Compound, Functional, Remark, Result
Ta (100) (Im-3m) with a Ra (100) (Im-3m) overlayer, r²SCAN+rVV10, -, interface separation energy 1.22 J/m²; shortest film–substrate distance 3.17 Å; Φ(Ra) − Φ(Ta) -1.59 eV
bilayer with HfSSe on top of HfS2, r²SCAN+rVV10 with HSE06 band edges, this method failed a lab check: barrier for holes, valence band step from HfSSe to HfS2 -0.674 eV
"GaAs (110) (F-43m) with a NaErS2 (10-14) (R-3m) overlayer, coincidence cell 2", r²SCAN+rVV10, -, interface separation energy 0.532 J/m²; shortest film–substrate distance 2.48 Å; interfacial dipole energy -0.963 eV
bilayer with WSeS on top of MoSeTe, HSE06 with r²SCAN's spin-orbit shift, -, theoretical energy gap of MoSeTe 1.59 eV; theoretical energy gap of WSeS 1.90 eV
Ni (100) (Fm-3m) with a Li (100) (Im-3m) overlayer, r²SCAN+rVV10, -, interface separation energy 2.62 J/m²; shortest film–substrate distance 2.52 Å; Φ(Li) − Φ(Ni) -1.97 eV
LaSi2/Ga2AsSb (001) interface, r²SCAN with HSE06 band edges, this method failed a lab check: a barrier's change between two contacts on one III–V crystal; this method failed a lab check: a barrier's change between two nitrides or other such compounds on Si or Ge, electron injection barrier -0.00418 eV; hole injection barrier 0.416 eV
ZrSiS (001) (P4/nmm)/BaGeO3 (001) (P212121), r²SCAN+rVV10 with HSE06 band edges, this method failed a lab check: a barrier's change between two metals on one substrate, electron injection barrier 1.93 eV; hole injection barrier 3.57 eV
SrAgP (0001) (P63/mmc) with a Sr2NBr (10-14) (R-3m) overlayer, r²SCAN+rVV10, -, interface separation energy 0.703 J/m²; shortest film–substrate distance 2.50 Å; interfacial dipole energy 0.573 eV